DFT results

r²SCAN gives monoclinic CuNbTe2 (space group P21/m, monoclinic) a mean screening shift of Te 3d5/2 of 0.54 eV.
r²SCAN predicts that KTa2Te4 (space group C2/m) (element: Te) has a mean screening shift of Te 3d5/2 of 0.53 eV.